{"compound": "orthorhombic ZnCoRhO4", "space_group": "Imma", "method": "r2SCAN", "magnetization M [μB per atom]": 0.0}
{"compound": "hexagonal Ta3VB8", "space_group": "P6/mmm", "method": "r2SCAN", "remark": "the magnetic order is undecided", "magnetization M [μB per atom]": 0.0}
{"compound": "rhombohedral Ir2Si3S3", "space_group": "R-3", "method": "r²SCAN+rVV10", "magnetization M [μB per atom]": 0.0}
{"compound": "Sc3ZrS4", "space_group": "Pm-3m", "method": "r2SCAN", "magnetization M [μB per atom]": 0.0}
{"compound": "orthorhombic ZrTaNbON4", "space_group": "Cmc21", "method": "SCAN", "magnetization M [μB per atom]": 0.0}
{"compound": "monoclinic CaBeB2O5", "space_group": "C2", "method": "r2SCAN", "magnetization M [μB per atom]": 0.0}
{"compound": "rhombohedral PrCuO3", "space_group": "R-3c", "method": "r²SCAN+U", "remark": "4f moments left out", "magnetization M [μB per atom]": 0.0}
{"compound": "cubic TbAs", "space_group": "Fm-3m", "method": "r2SCAN", "remark": "4f moments left out", "magnetization M [μB per atom]": 0.0}
{"compound": "Ta3BC2", "space_group": "Cmcm", "method": "r2SCAN", "magnetization M [μB per atom]": 0.0}
{"compound": "rhombohedral MgZnGe3Te5", "space_group": "R3m", "method": "r²SCAN+rVV10", "magnetization M [μB per atom]": 0.0}
{"compound": "GaS2", "space_group": "R3m", "method": "rev-vdW-DF2", "remark": "the magnetic order is undecided", "magnetization M [μB per atom]": 0.1}
{"compound": "cubic Zn2O(TeO3)", "space_group": "P213", "method": "HSE06", "magnetization M [μB per atom]": 0.0}
{"compound": "Cs2CuO2", "space_group": "Immm", "method": "r²SCAN+U", "magnetization M [μB per atom]": 0.0}
{"compound": "LuNiAs", "space_group": "F-43m", "method": "r2SCAN", "magnetization M [μB per atom]": 0.0}
{"compound": "PbAs2O6", "space_group": "P-31m", "method": "r2SCAN", "magnetization M [μB per atom]": 0.0}
{"compound": "trigonal Cu6Ge2HI7", "space_group": "P3m1", "method": "HSE06+D3", "magnetization M [μB per atom]": 0.0}